- ErZn₅ in P6/mmm, No. 191, -0.5% axial strain in the [0001] direction: DFT-PBE (remark: doubtful: the cells may be in different spin or electronic states, so their differences needn't come from the stated change) net spin moment 0.4 Bohr magnetons per atom
- PbGeMo₂Te₆ in R3, No. 146, +3% biaxial strain parallel to (0001): DFT (LDA) net spin moment 0.4 Bohr magnetons per atom
- CuZnO₂ in R-3m, No. 166, at 12 gigapascals: DFT-PBE net spin moment 0.2 Bohr magnetons per atom
- Gd₃InP₃ in Pnma, No. 62: PBE+U net spin moment 3.1 Bohr magnetons per atom
- VSn₃S₈, 2D form: DFT (LDA) net spin moment 0.1 Bohr magnetons per atom
- Nb₂TiVO₈ in Cm, No. 8, -0.8% biaxial strain parallel to (001): DFT (r2SCAN) net spin moment 0.2 Bohr magnetons per atom
- ReSeS in P-6m2, No. 187, lattice fixed to that of WSeS: DFT (LDA) net spin moment 0.0 Bohr magnetons per atom
- YMoSe3 in P3m1, +3.6% biaxial strain in the (0001) plane, other dimensions held: DFT (LDA) net spin moment 0.3 Bohr magnetons per atom